Computed values

amorphous Si30B8O72 (borosilicate glass, 4 B : 15 Si), reaction B-O + NH3 → B-NH2 + H-O of one molecule with one B-O bond, at one 1.36 Å bond picked as typical, with the attacked B bonded to 3 O, and the leaving O to 1 B and 1 Si at an angle of 125° to the bond
functional: transition-state theory on r²SCAN+rVV10
remark: not checked against measurements; the glass is a bond-switching model; no tunnelling or back reaction
common logarithm of the preexponential factor A in s⁻¹ (T = 900 °C, zero-point contribution included): 13.8

amorphous Ta2O5 with 4.7 OH per nm², bis(ethylcyclopentadienyl)ruthenium adsorbed on a full inhibitor layer of aniline (bound by aniline + OH* → C6H6N* + H2O; 3.9 per nm²), 1.27 nm² cell
functional: transition-state theory on HSE06-D3(BJ)//r²SCAN+rVV10
remark: not checked against measurements; one patch of a glass that a learned potential made; the slab has a lower form; with estimated vibrations
Arrhenius E_a for molecular desorption at 250 °C: 0.69 eV
log10(k_des/s⁻¹) for molecular desorption at 150 °C: 10.1
log10(k_des/s⁻¹) for molecular desorption at 250 °C: 11.6
log10(k_des/s⁻¹) for molecular desorption at 350 °C: 12.7

lone Fe atom on a substrate-free pristine 1H-MoTe2 single layer
functional: HSE06+rVV10 on r²SCAN+rVV10 geometries
remark: the same calculation in r2SCAN+rVV10 missed its lab check
−ΔE_ads at the most stable site, relative to the free atom: 2.69 eV
transition-state energy relative to the isolated atom, for passage through the sheet: -0.68 eV

gas-phase reaction Nb(OMe)5 + NH3 → Nb(NH2)(OMe)4 + MeOH
functional: PBE0-D3(BJ)
remark: not checked against measurements
ΔrH(298 K): 44.8 kJ mol⁻¹
entropy change of the reaction at 298 K and 1 bar: 14 J/(mol K)

hexagonal As7Ni12Y2 (No. 174), r2SCAN structure
functional: PBEsol + Boltzmann transport with a constant mean free path
remark: the same calculation in r2SCAN missed its lab check; so anisotropic that a polycrystal's value can lie far from the mean
ordinary R_H at 295 K (H ∥ a, low-field limit, negative if electron-like): 5.76 ×10⁻¹⁰ m³/C
initial slope dρ_H/dB of the ordinary Hall resistivity at 295 K for B ∥ c (negative if electron-like): 14.4 ×10⁻¹⁰ m³/C
low-field ordinary Hall constant at 295 K, averaged over field directions (positive if hole-like): 8.65 ×10⁻¹⁰ m³/C

cubic GaP (No. 216), tin on the gallium sublattice at the Ga-core Lomer dislocation, Burgers vector 1/2⟨110⟩, line along ⟨110⟩, glide plane (001), core structure: 5/7 ring, one defect per 15.4 Å of line
functional: r2SCAN
remark: the crystal between the cell's cores is strongly sheared
Sn nearest-neighbour distance at the dislocation core (q = +1): 2.47 Å
Löwdin atomic charge of Sn at the dislocation core (defect charge state +1): 0.45 e
distance of the lowest-energy site from the dislocation core centre, charge state +1: 2.1 Å
excess Voronoi volume, in the undecorated dislocation core, of the lowest-energy site for defect charge +1: 3.7 %

monoclinic GaInO4Zn (No. 10), complex formed by fluorine in an interstitial position and magnesium incorporated on the zinc sublattice, Ga and Zn ordered in rows, charge 0, spin 1/2, about C1 symmetry, nucleus: Ga with 5 O at 1.88 to 2.12 Å, 3.55 Å from the atom with the most spin
functional: PBEsol on HSE06 geometries
remark: a lower, rearranged state exists
local spin population from Voronoi analysis: 0.002 electrons

Sn3 cluster on Mo(110), lowest form found, unreacted with the surface
functional: r²SCAN+rVV10
remark: this method missed its lab check
energy released per atom when isolated adatoms aggregate into the cluster (positive if exothermic): 0.12 eV
ΔE for detaching one adatom to infinite separation on the surface: 0.15 eV
binding energy per atom relative to free atoms (positive = bound): 4.77 eV

zinc- and hafnium-codoped wurtzite Al0.67Sc0.33N, with 8.33% and 8.33% of cation sites occupied, respectively, stress-free, one quasi-random Al24Sc16Hf4Zn4N48 cell
functional: r²SCAN+rVV10
remark: not checked against measurements
unit-cell parameter a: 3.334 Å
cell parameter c: 4.965 Å

gas-phase dissociative ionization e⁻ + Pt(acac) → Pt + acac⁺ (rearranged) + 2 e⁻, acac: acetylacetonato
functional: B2GP-PLYP-D3(BJ)//ωB97X-D3(BJ)
remark: not checked against measurements; a ground state's spin is unsure
thermochemical threshold at 0 K: 11.28 eV

isolated Zr⁰–Ba⁰ atom pair, lowest electronic state found, relative to the separate atoms
functional: scalar-relativistic MP2
remark: not checked against measurements
E_int at R = 0.8 Å: 641.6 eV
E_int at R = 0.9 Å: 412.3 eV
E_int at R = 1 Å: 276.0 eV
E_int at R = 1.1 Å: 187.4 eV
E_int at R = 1.2 Å: 127.5 eV
E_int at R = 1.3 Å: 87.61 eV

gaseous HfCp2(NH2), name: amidobis(cyclopentadienyl)hafnium
functional: binary-encounter-Bethe (BEB) theory on Hartree-Fock orbitals with an ωB97M-V threshold
remark: not checked against measurements; Hartree-Fock's electronic state may differ from DFT's
peak total electron-impact ionisation cross-section: 29.4 Å²
electron energy at the peak of the ionisation cross section: 71 eV

dissociative electron attachment to gas-phase TaI producing Ta⁻ and I
functional: PBE0-D3(BJ)//ωB97X-D3(BJ)
remark: not checked against measurements; includes a large, rough spin-orbit shift; a ground state's spin is unsure; an atom's spin-orbit lowering may be too small
thermochemical threshold at 0 K: 2.65 eV

bare m-ZrO2(-111) surface, ordered monolayer of the alcohol C18H38O (R-OH → RO* + H*, R = octadecyl, H* on a surface anion)
functional: BEEF-vdW on rev-vdW-DF2 geometries
remark: this kind of calculation missed its lab check; at one density or more, protons moved, so the layer isn't quite the equation's product
packing density with the lower energy per molecule (2.25 vs. 4.51): 2.25 molecules/nm²

reaction cyclo[C(CH2CH3)CH2CH2CHCH]* → EtCpH* + H* on Ru(10-11), EtCpH: 1-ethylcyclopentadiene
functional: optB88-vdW//rev-vdW-DF2
remark: the same calculation in rev-vdW-DF2 missed its lab check
activation barrier relative to the adsorbed reactant: 0.14 eV

SiO2 (amorphous, 4.1 surface OH per nm²), C atom (in C7H8OSi; bonded to H and 2 C; one of 5 alike) of the adsorbed product of the step O-H* + O-SiPh(OMe)2* → (O)2SiPh(OMe)* + MeOH (earlier: SiPh(OMe)3 binds at O-H and loses OMe as MeOH), coverage 0.69 per nm²
functional: r²SCAN on r²SCAN+rVV10 geometries
remark: one small patch, and a learned potential made the glass; the surface is metastable, as it has a lower form; the product may have lower forms
ground-state QTAIM charge of C: -0.05 e
Bader charge on core-ionised C, counting the hole's positive charge: -1.22 e
extra electrons in the adsorbate's Bader volumes with the core hole relative to the ground state (overestimate of charge transfer): 0.08
peak-to-peak variation of the initial-state carbon 1s shift among like atoms: 0.19 eV

an O vacancy with added 2 F near the interface of amorphous Al2O3 on bixbyite In2O3(001), 7.3 Å into the bixbyite In2O3 from interface 1
functional: HISS
remark: one site in one model; not checked against measurements
passivation energy E_pass relative to F2 molecules at E_F = E_VBM + E_g/2 of bixbyite In2O3 (< 0 if exothermic): -5.28 eV
passivation reaction energy (negative if exothermic) from 2 HF, releasing H2 (Fermi level at mid-gap of bixbyite In2O3): 0.80 eV

clean TiN(100), reaction MoO2Cl2 → MoO2Cl* + Cl* at a full inhibitor layer of pivalic acid (bound by tBuCOOH → C5H9O2* + ½ H2; 3.9 per nm²), 1.78 nm² cell
functional: r²SCAN+rVV10
remark: not checked against measurements; a product has no bond to the surface, and might desorb; the reference layer relaxed to a lower form
ΔE_rxn (separated reactants → adsorbed products): 0.58 eV

isolated Sr⁰–Xe⁰ atom pair, lowest electronic state found, classical scattering by the repulsive part of the potential, Xe striking Sr at rest, by laboratory energy
functional: scalar-relativistic r²SCAN
remark: not checked against measurements
−(1/N)(dE/dx)_n at E = 250 eV: 744 eV Å²
−(1/N)(dE/dx)_n at E = 750 eV: 1310 eV Å²
−(1/N)(dE/dx)_n at E = 2498 eV: 2290 eV Å²
−(1/N)(dE/dx)_n at E = 7495 eV: 3620 eV Å²

isolated Ar⁰–Nb⁰ atom pair, lowest electronic state found, head-on collision, by centre-of-mass energy
functional: scalar-relativistic r²SCAN
remark: not checked against measurements
minimum interatomic separation R_min in a collision at 1000 eV: 0.553 Å
minimum interatomic separation R_min in a collision at 3000 eV: 0.3786 Å

gaseous ZrCpMe, name: (cyclopentadienyl)(methyl)zirconium
functional: binary-encounter-Bethe (BEB) theory on Hartree-Fock orbitals with an ωB97M-V threshold
remark: not checked against measurements; Hartree-Fock's electronic state may differ from DFT's
50 eV total electron ionisation (EI) cross-section: 19.1 Å²
70 eV total electron ionisation (EI) cross-section: 19.7 Å²
100 eV total electron ionisation (EI) cross-section: 18.8 Å²
200 eV total electron ionisation (EI) cross-section: 14.6 Å²
500 eV total electron ionisation (EI) cross-section: 8.44 Å²
1000 eV total electron ionisation (EI) cross-section: 5.09 Å²

cubic AlNi (No. 221), copper diffusion via vacancies, on Ni's site, paired with a vacancy of Ni
functional: r2SCAN
remark: not checked against measurements
impurity–vacancy binding energy (positive if attractive): 0.02 eV

bare CoSi2(111), ending in a Si-Co-Si trilayer, C atom (bonded to 3 H and N; C-N 1.49 Å; one of 8 alike) of intact adsorbed Ta(NMe2)5, coverage 0.91 per nm²
functional: r²SCAN ΔSCF on r²SCAN+rVV10 geometries
remark: its lab check passed, but had no case like this; at best metastable, as a reacted form is lower
C 1s binding energy (referenced to the Fermi level, calibrated to one measured line): 285.23 eV

breakdown of CNH2 already adsorbed on cobalt (0001) into NH2* and adsorbed C
functional: harmonic transition-state theory on rev-vdW-DF2
remark: this method missed its lab check on barriers
log10 k_fwd (s⁻¹) at 200 °C: -4.6
log10 k_fwd (s⁻¹) at 300 °C: -1.7
log10 k_fwd (s⁻¹) at 400 °C: 0.4
common logarithm of the rate constant of the back reaction in s⁻¹ per site, at 300 °C and unit coverages: 2.3